Calculated properties

## product complex for the gas-phase protonolysis reaction NiCl$_2$ + HBr → NiBrCl + HCl, triplet
ωB97X-D3(BJ) results
H-Cl distance (bond that the reaction forms): 1.29 Å
H-Cl Mayer bond order (bond that the reaction forms): 0.94

## rhombohedral perovskite lanthanum aluminum oxide, Br$_{i}$ diffusion, path: the lowest for long-range travel, charge -1
HSE results
remark: rough, as the host's stress is far from linear; a rival form or path lies close; an unconfirmed saddle; not checked against measurements
migration volume (positive if pressure raises the barrier): 0.8 Å³
slope of the migration barrier with tensile biaxial strain in the (001) plane: 7 meV/%
slope of the migration barrier with tensile strain under uniaxial stress along [100] (minimum over orientations): -57 meV/%
slope of the migration barrier with tensile strain under uniaxial stress along [100] (maximum over orientations): 37 meV/%

## Si(100)-2×1 saturated with one NH$_2$ and one H per dimer (NH$_2$ groups aligned on one side of the row), band of the C-H stretch of CH2 bonded to C and N (the lower in wavenumber of 2 such; 3 modes per cell) at the reacting site after the step N-H* + Hf(NEtMe)4 → N-Hf(NEtMe)3* + HNEtMe, 1.2 nm² cell
GGA-PBEsol results
remark: not checked against measurements; the product may have lower forms; rough, from few k-points
infrared intensity (per cell, summed over both in-plane directions): 250 km/mol

## hydroxylated (0001) surface of wurtzite ZnO, with bridging OH at 5.6 nm⁻², etch step *Zn + *OH + HF(g) + H2O(g) → *Zn-F + H2O(g) + H2O(g) (HF turning OH into H2O, with H2O as the proton's relay), 1.08 nm² cell
r2SCAN+rVV10 results
remark: not checked against measurements; a higher saddle may lie on the way; other bonds change too; the polar slab has an unscreened field; the saddle covers only a later part of the step; the saddle covers only part of the step
reverse barrier (from the adsorbed products): 0.50 eV

## hexagonal ruthenium metal [P6$_3$/mmc], brittle cleavage along a (0001) sheet of Co solutes occupying Ru lattice sites, 5.26 Co per nm² or 1 per 3 primitive cells of the plane, neutral cell, cut between atomic planes 2.13 Å apart
r²SCAN results
rigid separation energy (at a rigid opening of 0.25 Å): 0.459 J/m²
rigid separation energy (at a rigid opening of 0.45 Å): 1.142 J/m²
rigid separation energy (at a rigid opening of 0.55 Å): 1.511 J/m²
rigid separation energy (at a rigid opening of 0.65 Å): 1.879 J/m²
rigid separation energy (at a rigid opening of 0.9 Å): 2.745 J/m²
rigid separation energy (at a rigid opening of 1.4 Å): 4.055 J/m²

## bare (0001)-oriented β-Si$_3$N$_4$ surface, C atom (bonded to 3 H and C; 2.0 Å above the adsorbate-free surface's top heavy atom; one of 2 alike) of intact adsorbed AlEt3, coverage 0.67 per nm²
HSE06 ΔSCF on r2SCAN+rVV10 geometries results
remark: its lab check passed, but had no case like this; the surface is metastable, as it has a lower form; at best metastable, as a reacted form is lower
core-level C 1s binding energy (from the vacuum level of the adsorbate-free surface, calibrated to one measured line): 290.93 eV

## shorted capacitor of monoclinic (P21/c) ZrO$_2$ (001) between Ta-ended TaN(111) electrodes, 8 cation planes thick, clamped to the polar phase's lattice, twofold axis a along the polar phase's long axis, rock-salt TaN strained to fit the film, abrupt single-domain model
LDA on r2SCAN+rVV10 geometries results
remark: the same calculation in HSE06 missed its lab check; a band edge may be pinned at the Fermi level
electron barrier (mean of both interfaces): 0.19 eV
hole barrier (mean of both interfaces): 3.43 eV

## solution reaction HF + W(O)$_2$(OH)(NHW(O)$_2$(OH)) → W(O)$_2$(OH)(NH$_2$) + W(O)$_2$F(OH) (solvent: water), undissociated molecules at 1 mol/L in pure water, no explicit solvent
ωB97M-V/SMD//B3LYP-D4 results
remark: checked against only a few measurements; the continuum hydrates HF too weakly
Gibbs energy of reaction at 25 °C: -63.7 kJ/mol
electronic energy of reaction: -64.3 kJ/mol

## adsorbate-free Al(111), band of the rock of CH3 bonded to N (the 2nd highest in wavenumber of 3 such; one mode per cell) at the reacting site before the step SiMe3* → SiMe2* + Me* (earlier: SiMe3(NMe2) dissociates at its bond to NMe2), 1.1 nm² cell
rev-vdW-DF2 results
remark: not checked against measurements
infrared intensity (per cell, field normal to the surface): 0.3 km/mol

## (101) surface of α-cristobalite SiO$_2$ with 4.9 Q³ silanols per nm², reaction O-B(OEt)2* + H2O → O-B(OH)(OEt)* + EtOH (co-reactant's ligand exchange; following O-H* + B(OEt)3 → O-B(OEt)2* + EtOH; the grafted B is bonded to one O of the surface), 1.63 nm² cell
transition-state theory on HSE06-D3(BJ)//r2SCAN+rVV10 results
remark: r2SCAN+rVV10 missed its lab check on barriers; the products lie above the transition state
log10 of the rate of crossing the barrier in s⁻¹ (from the gas at 1 Torr, per free site, 100 °C): 0.2
log10 of the rate of crossing the barrier in s⁻¹ (from the gas at 1 Torr, per free site, 200 °C): 0.3
log10 of the rate of crossing the barrier in s⁻¹ (from the gas at 1 Torr, per free site, 300 °C): 0.3
log10 of the rate of crossing the barrier in s⁻¹ (from the gas at 1 Torr, per free site, 400 °C): 0.4
log10 of the rate constant of crossing the barrier in s⁻¹ (from the adsorbed state, 100 °C): 2.7
log10 of the rate constant of crossing the barrier in s⁻¹ (from the adsorbed state, 200 °C): 4.6

## Rh in place of one Co atom 0.2 Å below the Al/Co-terminated CoAl(110) surface
rev-vdW-DF2 results
height of Rh above the clean surface's top atoms: -0.11 Å
displacement of Rh from the lattice site: 0.09 Å
distance from Rh to the nearest Al: 2.47 Å
distance from Rh to the nearest Co: 2.85 Å
Bader charge of Rh: -2.18 e
largest displacement of a host atom: 0.06 Å

## monoclinic gallia, Li atom occupying a Ga lattice site next to an In atom occupying a Ga lattice site, charge -1, spin 1/2, on the Ga site with 4 O at a mean 1.84 Å and the Ga site with 6 O at a mean 2.00 Å, about C1 symmetry, nucleus: O with 2 Ga at 1.78 to 1.84 Å and 1 Li at 1.83 Å, 2.77 Å from the atom with the most spin
DD-PBE0 on HSE06 geometries results
isotropic ¹⁷O hyperfine coupling a: -8.29 MHz
axial ¹⁷O hyperfine coupling b (A∥ = a + 2b): -7.37 MHz
quadrupole coupling eQVzz/h of ¹⁷O: -5.63 MHz
net spin on the atom (in its Voronoi cell): 0.041 electrons